Calculated properties

RbTaAs2 (space group I-42d), on the lattice of KTaAs2 / DFT-PBEsol / lowest optical phonon at the zone centre (negative if imaginary) -25.21 cm⁻¹
PdGe (space group P2$_{1}$3), at 5 gigapascals / optB88-vdW / lowest optical phonon at the zone centre (negative if imaginary) 65.18 cm⁻¹
NbAu$_{2}$ (space group P6/mmm), at 8 gigapascals / DFT (LDA) / lowest optical phonon at the zone centre (negative if imaginary) 37.20 cm⁻¹
BeMgSe$_{2}$ (space group P$\bar{4}$m2) / MACE-MPA-0 (machine-learned potential) / lowest optical phonon at the zone centre (negative if imaginary) 101.0 cm⁻¹
YAg2Ga2 (space group I4/mmm) / PET-MAD-S 1.6 (machine-learned potential) / lowest optical phonon at the zone centre (negative if imaginary) 84.53 cm⁻¹
Pb5SSe3Te (space group I4mm), -1.5% uniaxial strain along [001] / GFN1-xTB (tight binding) / lowest optical phonon at the zone centre (negative if imaginary) -79.95 cm⁻¹
Rb$_{2}$ZnGeSe$_{4}$ (space group I$\bar{4}$2m) / PET-OMAD-S (machine-learned potential) / lowest optical phonon at the zone centre (negative if imaginary) 53.57 cm⁻¹
LiCuHfBr$_{6}$ (space group R3), +2.25% shear deformation between [1$\bar{1}$00] and [0001] / rVV10 / lowest optical phonon at the zone centre (negative if imaginary) 47.69 cm⁻¹